W self-diffusion along the Σ9 (221)[1-10] symmetric tilt grain boundary in bcc W; RPBE (remark: the same calculation in r2SCAN missed its lab check; may depend on the cell's width); W self-interstitial migration energy along [1-10]: 2.19 eV; W self-interstitial migration energy along [11-4]: 2.19 eV